Simulation summary

Within SG4, tetragonal dimolybdenum phosphide [#140] is found to have a DOS near E_F (about ±0.2 eV) of 0.737 states/eV per atom.
Within r2SCAN+D3(BJ), tetragonal Ba2MgF6 [#139] (remark: doubtful: it includes the strain energy of another functional's geometry) is found to have an E_form of -4.1 eV atom⁻¹.
Within PBEsol+SOC, monoclinic FePt2Pd6 [#12] is found to have a computed bandgap energy of 0.0 eV.
monoclinic MnFeCo3PtNi2 [#10] (biaxially strained by +2.4% in the (001) plane) was studied in PBEsol, where its magnetization M equals 1.5 μ_B/atom.